Simulation summary

formula & system & theory & charge-state transition level (1+/1−) referenced to the VBM [eV] & charge-state transition level (1+/1−) under the CBM [eV] \\
\hline
cubic K2CsSb & H at an interstitial site (H_i) & DD-RSH-CAM & 1.48 & 0.65 \\